Computed values

Within transition-state theory on rev-vdW-DF2//r2SCAN+rVV10, the reaction OctSH → C8H17S* + H* (by C-H scission; OctSH = 1-octanethiol) on bare W(110) (1.48 nm² cell, gas at 10 Pa) (remark: this method missed its lab check on sticking probabilities; crowded by its periodic images; with estimated vibrations) is found to have a log10(net TOF / s⁻¹) at 150 °C, without competing reactions of 3.5, a log10(net TOF / s⁻¹) at 250 °C, without competing reactions of 4.2, a log10(net TOF / s⁻¹) at 350 °C, without competing reactions of 4.2 and a log10(net TOF / s⁻¹) at 450 °C, without competing reactions of 4.2.
Within transition-state theory on rev-vdW-DF2//r2SCAN+rVV10, the reaction O-H* + MoCl5 → O-MoCl4* + HCl at a full inhibitor layer of acetic acid (bound by AcOH + OH* → C2H3O2* + H2O; 3.9 per nm²), less one molecule per cell, on amorphous Ta2O5 surface with an OH density of 4.7 nm⁻² (1.27 nm² slab cell, gas phase at 10 Pa) (remark: not checked against measurements; one patch of a glass that a learned potential made; the slab has a lower form; with estimated vibrations) is found to have a log10(net TOF / s⁻¹) at 250 °C, without competing reactions of 3.0, a log10(net TOF / s⁻¹) at 400 °C, without competing reactions of 2.7 and a log10(net TOF / s⁻¹) at 550 °C, without competing reactions of 2.2.
The reaction RuO4 → RuO3* + O* at a full inhibitor layer of iodoethane (bound by EtI → C2H4* + I* + ½ H2; 2.5 per nm²) on clean Ru(0001) (1.57 nm² slab cell, gas phase at 10 Pa) was studied in transition-state theory on r2SCAN+rVV10 (remark: not checked against measurements; from a constrained structure, not a true saddle; the inhibitors move aside, over an unknown barrier; with estimated vibrations), where its log10(net TOF / s⁻¹) at 150 °C, without competing reactions equals 4.3, its log10(net TOF / s⁻¹) at 250 °C, without competing reactions equals 4.3 and its log10(net TOF / s⁻¹) at 350 °C, without competing reactions equals 4.2.
The reaction O-H* + Ru(EtCp)2 → O-Ru(EtCp)* + EtCpH (Ru(EtCp)2 = bis(ethylcyclopentadienyl)ruthenium) at a full inhibitor layer of 1,2,4-triazole (bound by triazole + OH* → C2H2N3* + H2O; 3.4 per nm²), less one molecule per cell, on amorphous SiO2 surface with an OH density of 4.1 nm⁻² (1.45 nm² slab cell, gas phase at 10 Pa) was studied in transition-state theory on ωB97M-V//r2SCAN+rVV10 (remark: not checked against measurements; one patch of a glass that a learned potential made; the slab has a lower form; with estimated vibrations), where its log10(net TOF / s⁻¹) at 150 °C, without competing reactions equals -21.3, its log10(net TOF / s⁻¹) at 250 °C, without competing reactions equals -17.9 and its log10(net TOF / s⁻¹) at 350 °C, without competing reactions equals -15.5.